Simulation summary

We ran r2SCAN+U+rVV10 on Cu<sub>5</sub>O<sub>6</sub> (C2/m) and found that its net moment is 0.00 μB/atom.
We ran DFT-r2SCAN on SrCaBN2F (R3m) and found that its volume is 16.3 Å³/atom.
We ran r2SCAN, against HSE06's band edges on interstitial hydrogen in ordered Ba<sub>0.75</sub>Sr<sub>2.25</sub>BiBr<sub>3</sub> (C2) and found that its defect's donor level, below the conduction-band bottom is 1.18 eV, its defect's deepest level, from the nearer band edge is 0.72 eV, its defect's acceptor level, above the valence-band top is 0.72 eV and its formation energy of interstitial H⁺ at the valence-band top is 0.67 eV.
We ran DFT-r2SCAN on the (001) TiO<sub>2</sub>-B surface and found that its surface energy is 0.62 J/m2. Measurements on TiO2 (rutile, P42/mnm) find a mean surface energy of 2.2 J/m² (calorimetry).